Calculated properties

formula  case  functional  nearest-neighbour distance dNN of Ti (neighbour: Te), charge +3 [Å]  nearest-neighbour distance dNN of Ti (neighbour: Te), charge +2 [Å]
tellurobismuthite (bismuth telluride)  Ti_i defect  r²SCAN+rVV10  2.83  2.87